Calculated properties

formula; symmetry; system; functional; orientation-averaged phonon thermal conductivity at 60 K from r²SCAN Boltzmann transport calculations [W/(m K)]; lattice thermal conductivity along the least conductive direction at 60 K (BTE, r2SCAN) [W/(m K)]; lattice thermal conductivity anisotropy ratio κ_max/κ_min at 60 K (BTE, r2SCAN); average phonon linewidth-to-frequency ratio at 60 K from the Boltzmann transport equation with r2SCAN [%]; wave-like tunneling fraction of the lattice thermal conductivity at 60 K from the Boltzmann transport equation with r2SCAN [%]
α-zinc metaphosphate; C2/c; temperature: 60; Boltzmann equation in r2SCAN; 27.61; 20.05; 2.12; 0.26; 0.12